Computed values

formula & space group & case & method & stable dopant charge state q (the only one) [e] \\
\hline
In3AlAs4 & P-43m & Ga on In's site, an ordered alloy & DD-RSH-CAM & 0.00 \\